DFT results

Crystal & Space group & Case & Theory & (+/0) charge transition level above the VBM [eV] & (+/0) charge transition level below the CBM [eV] & (0/-) charge transition level above the VBM [eV] & (0/-) charge transition level below the CBM [eV] \\
\hline
AuCl & I41/amd & Cl vacancy & DD-RSH-CAM & 0.44 & 2.59 & 1.57 & 1.47 \\